Computed values

zincblende Si0.5Ge0.5, Tc_Si, an ordered alloy, charge 0, spin 1/2, about D2d symmetry, nucleus: Tc with 4 Ge at 2.42 to 2.43 Å, part of the defect and with the most spin by r2SCAN on HSE06 geometries (remark: transition-metal guests' couplings missed their lab check; the orbital term is left out, and may be large) -> isotropic ⁹⁹Tc hyperfine coupling a -164 MHz, ⁹⁹Tc dipolar hyperfine constant b (A∥ = a + 2b) 78.5 MHz